DFT results

[r2SCAN+rVV10] La₆SiBi₂Te₃ (C2/m): Drude plasma energy ħΩ_p = 3.08 eV, Fermi velocity v_F (rms) = 5.77 ×10⁵ m/s, ρ_0 × λ = 30.6 ×10⁻¹⁶ Ω m², minimum plasma energy ħω_p = 2.94 eV, maximum Drude plasma frequency = 3.24 eV, ρλ product along the best axis = 28.3 ×10⁻¹⁶ Ω m²